Simulation summary

Q: What does r2SCAN give for ordered Ge<sub>0.125</sub>Si<sub>0.875</sub> [Pmn2<sub>1</sub>]?
A: The cell length a is 3.866 Å, the b-axis length is 15.46 Å and the unit-cell edge length c is 5.462 Å.

Task: estimate the r2SCAN result for Sb<sub>Mo</sub> (11-fold site) in Mo<sub>3</sub>Al<sub>8</sub> [C2/m] (on 1 of 9 sublattice sites).
Answer: cell length a 9.061 Å, b-axis length 3.732 Å, unit-cell edge length c 10.17 Å, ⟨d<sub>NN</sub>⟩ (dopant site, 11-fold coordination) 2.900 Å and change in cell volume per atom 3.150 %